According to hybrid DFT (HSE06), Mn2FeI6 (#12) has a calculated smallest direct gap of 3.01 eV and a calculated band gap with SOC of 2.85 eV.